Computed values

Task: estimate the rVV10 result for ordered HfSe₁.₇₅S₀.₂₅ (space group Pm) (remark: doubtful).
Answer: CBM effective mass 0.43 m0

Q: What does HISS give for Sr₂FeNbO₆ (space group P2₁/c) (remark: not the ground state)?
A: The CBM effective mass is 0.69 m0.

Task: estimate the vdW-DF3-opt1 result for HgAl2Te2Se2 (space group P1).
Answer: CBM effective mass 0.15 m0

Q: What does mBEEF give for a two-dimensional crystal of Hf₃S₅Te (space group P31m) (layer count 2)?
A: The CBM effective mass is 0.45 m0.

Task: estimate the GGA-PBEsol result for ordered Rb₀.₅K₀.₅GeH₃ (space group Pm).
Answer: CBM effective mass 0.78 m0

Q: What does WC give for ScCuSnS₃ (space group Cmc2₁)?
A: The CBM effective mass is 0.73 m0.

Task: estimate the GGA-PBEsol result for RbNa₂AsO₄ (space group I222).
Answer: CBM effective mass 0.43 m0

Q: What does GGA-PBEsol give for Cu₂ZrS₃ (space group C2/m)?
A: The CBM effective mass is 0.80 m0.

Q: What does GGA-PBEsol give for RbInSe₂ (space group C2/m)?
A: The CBM effective mass is 0.13 m0.

Q: What does GGA-PBEsol give for CuAsSe₂ (space group Pna2₁)?
A: The CBM effective mass is 0.84 m0.

Q: What does r2SCAN+SOC give for NaYTl2Cl6 (space group R-3)?
A: The CBM effective mass is 0.88 m0.

Q: What does GGA-PBEsol give for CdBe₂SeS₂ (space group Cc)?
A: The CBM effective mass is 0.42 m0.

Q: What does rVV10 give for ordered Hf₀.₅Zr₀.₅SSe (space group Pm) (remark: doubtful)?
A: The CBM effective mass is 0.62 m0.

Q: What does HISS give for HfGeSi₂O₈ (space group Cmm2)?
A: The CBM effective mass is 0.52 m0.

Q: What does GGA-PBEsol give for RbAu2AsS4 (space group I222) (remark: doubtful)?
A: The CBM effective mass is 1.58 m0.

Q: What does r²SCAN give for ordered Cs₀.₅Rb₁.₅GeCl₃Br (space group Amm2) (remark: doubtful)?
A: The CBM effective mass is 0.26 m0.

Q: What does r²SCAN give for ordered CsTiTe₀.₅Se₁.₅ (space group P1) (remark: doubtful)?
A: The CBM effective mass is 1.69 m0.

Q: What does DFT-LDA give for a two-dimensional crystal of GeBiSbTe₄ (space group C2/m) (layer count 2)?
A: The CBM effective mass is 0.09 m0.

Task: estimate the rVV10 result for a two-dimensional crystal of PbO (space group P6₃mc) (1-layer).
Answer: CBM effective mass 0.62 m0

Q: What does r²SCAN give for Cd4ZnHgS3Te3 (space group Cm) (remark: doubtful: the gap is so narrow that the bands may be inverted)?
A: The CBM effective mass is 0.09 m0.

Q: What does GGA-PBEsol give for Na₄Zn₂TiSnS₂Se₆ (space group Cm)?
A: The CBM effective mass is 0.25 m0.

Task: estimate the TM result for Y₂Si₂O₇ (space group P4₃2₁2).
Answer: CBM effective mass 0.83 m0

Task: estimate the HISS+SOC result for a sheet of CuSe2Cl (space group P21/c) (2 layers).
Answer: CBM effective mass 1.41 m0

Q: What does r²SCAN give for CdAl4As4Se (space group Cm) (remark: doubtful)?
A: The CBM effective mass is 0.34 m0.

Task: estimate the DFT-LDA result for Li₂YLuS₄ (space group I4̄m2).
Answer: CBM effective mass 0.34 m0

Task: estimate the GGA-PBEsol result for Rb₂InBiBr₆ (space group R3).
Answer: CBM effective mass 0.34 m0

Task: estimate the vdW-DF3-opt2 result for Rb2LiCoCl6 (space group P-3m1).
Answer: CBM effective mass 2.06 m0

Task: estimate the r2SCAN+rVV10 result for BaBi₂O₄ (space group R3̄m).
Answer: CBM effective mass 1.82 m0

Task: estimate the HLE16 result for ordered Mg₀.₈Cd₀.₂Te (space group R3m).
Answer: CBM effective mass 0.27 m0

Q: What does r²SCAN give for TlGeSbBr₆ (space group P312) (remark: doubtful)?
A: The CBM effective mass is 0.45 m0.

Q: What does SCAN+rVV10 give for SrSnF₆ (space group Fm3̄m)?
A: The CBM effective mass is 0.69 m0.

Q: What does HSE give for RhAsP (space group P21) (remark: doubtful)?
A: The CBM effective mass is 1.11 m0.